DFT results

## amorphous In-Zn oxide (In:Zn = 1:3), O atom (neighbours Zn at 1.93 Å (which has 4 O), Zn at 1.98 Å (4 O), Zn at 2.05 Å (5 O), In at 2.09 Å (6 O)), defect-free, quenched sample 1, 1 eV broadening, energy scale calibrated to ZnO's measured peak
r2SCAN with a full core hole results
remark: not checked against measurements; a learned potential made the glass
cross section at the 1st of 3 maxima in the O K-edge NEXAFS spectrum: 0.82 Mb
σ_peak (O K-edge, 2nd of 3 peaks): 0.92 Mb
O K-edge XANES peak cross-section (peak 3 of 3): 0.40 Mb

## rutile-phase TiO2 containing 2 Al in place of Ti and 1 vacant O site per 16 formula units, lowest arrangement found, (110) film at -1% biaxial strain, space group Fmm2, the ideal rutile cell's axes a ≤ b
r2SCAN+rVV10 results
remark: not checked against measurements; the rutile cell can't hold a distortion that may lower it; functionals disagree on how polar it is; for one orientation of the dopants; the cell is polar, so this may be a frozen ferroelectric's response; undoped rutile TiO2 comes out much too soft; includes local shifts around the defects
polarization estimated from nominal ionic charges: 4.9 μC/cm²

## clean Ru(0001) surface, tetrakis(dimethylamido)hafnium adsorbed on a full inhibitor layer of benzotriazole (bound by benzotriazole → C6H5N3*; 1.9 per nm²), less one molecule per cell,, 1.57 nm² surface unit cell, gas-phase pressure of 10 Pa
transition-state theory on r2SCAN+rVV10 results
remark: not checked against measurements; with estimated vibrations
log10(equilibrium coverage) of the molecularly adsorbed species at 250 °C, as a fraction of sites and with reactions neglected: 0.0

## clean TiN(100) slab, C atom (bonded to H, N and 2 C; one of 2 alike) of intact adsorbed SiH3(NiPr2), coverage 0.86 × 10¹⁴ cm⁻²
PBEsol ΔSCF on r2SCAN+rVV10 geometries results
remark: not checked against measurements; the hole is probably overscreened in this small cell
core-level C 1s binding-energy shift (relative to C bonded to H, N and 2 C in gaseous SiH3(NiPr2), after adding the adsorbate-free surface's work function): -1.90 eV

## Cl on S's site in free-standing monolayer GeS (puckered)
r2SCAN+rVV10 + SOC results
remark: the same atoms are lower as another defect; such values missed their lab check
E(+/0) - E_VBM: 0.95 eV
E_CBM - E(+/0): 1.00 eV
ε(+1/0) − E_vac: -4.38 eV
E(0/-) - E_VBM: 1.32 eV
E_CBM - E(0/-): 0.64 eV
ε(0/-1) − E_vac: -4.02 eV

## an extra Sc atom in amorphous Si3N4, mean over cells' lowest sites
PBEsol on r2SCAN geometries results
remark: not checked against measurements; a learned potential made the glass; the guest binds to a flaw of the glass in some cells
E(3+/+) - E_VBM: 0.80 eV

## the reaction Al(C2H5)(acac)* → Al(acac)* + C2H5* on Al/Rh-terminated RhAl(110), acac: acetylacetonate
harmonic transition-state theory on rev-vdW-DF2 results
remark: this method missed its lab check on barriers
log10 of the rate constant of the forward reaction in s⁻¹ at 200 °C: 5.4
log10 of the rate constant of the forward reaction in s⁻¹ at 300 °C: 7.1
log10 of the rate constant of the forward reaction in s⁻¹ at 400 °C: 8.3
log10 of the reverse reaction rate per site in s⁻¹ at unit coverages and 300 °C: 7.3

## T-phase (P42/nmc) ZrO2 (101) film with 8 layers of metal ions and vacuum on both sides, top and bottom surfaces each with 4 H2O added per 45 Å², Miller indices of the 3.6 × 3.6 × 5.2 Å cell
r2SCAN+rVV10 results
remark: not checked against measurements
longitudinal surface stress along the 7.19 Å edge of the surface cell (negative if compressive): -1.22 N/m
τ_⊥ (surface stress normal to the 7.19 Å cell edge, tension positive): 1.20 N/m
magnitude of the surface shear stress along the 7.19 Å cell edge: 0.00 N/m